Computed values

mBEEF predicts that Al5 Co2 Ni2 Pt1 [I4mm] (remark: doubtful: it includes the strain energy of another functional's geometry) has an energy relative to the P4mm order with 9% unlike pairs of -12.71 meV/atom.